When the hafnium aluminum nitride Hf$_3$AlN$_2$ [Immm] is calculated with vdW-DF-cx, the energy of formation is -1.10 eV/atom. We ran DFT-LDA on BaO$_6$P$_2$Sr [Cm, No. 8] (remark: doubtful: it includes the strain energy of another functional's geometry) and found that its energy of formation is -2.72 eV/atom. When the tungsten germanide W$_5$Ge [Cmmm] is calculated with GGA-PBEsol, the energy of formation is 0.17 eV/atom. When YGa12 [Fm-3m] is calculated with HSE06 hybrid DFT (remark: doubtful: it includes the strain energy of another functional's geometry), the energy of formation is 0.04 eV/atom. When GeSiC [Ima2] is calculated with GGA-PBEsol, the energy of formation is 0.48 eV/atom. When Ru$_2$Co$_5$ intermetallic [R$\bar{3}$m] is calculated with SevenNet-0 (machine-learned potential), the energy of formation is 0.11 eV/atom. When Zr$_4$Si$_4$Te$_2$SeS [Ama2] is calculated with GGA-PBEsol, the energy of formation is -1.05 eV/atom. We ran MACE-MPA-0+D3(BJ) (machine-learned potential) on La3NOS2 [C2/m] and found that its energy of formation is -2.54 eV/atom.